Simulation summary

## GeSi3 (C2/m)
PBEsol results
volume: 20.6 Å³ per atom